First-principles data

Q: What does PET-MAD-S 1.6 (machine-learned potential) give for ordered Mg0.5Zn0.5O (R-3m, No. 166) (shear strain of +1.8% between the [0001] and [11-20] directions)?
A: The energy relative to the unstrained structure is 0.737 meV/atom and the shear stress is 1.364 GPa.

Task: estimate the PBEsol result for CuPS3 (P42/mnm, No. 136) (under uniaxial strain of +2.4% in the [001] direction).
Answer: energy relative to the unstrained structure 2.107 meV/atom and tension-positive uniaxial stress 1.417 GPa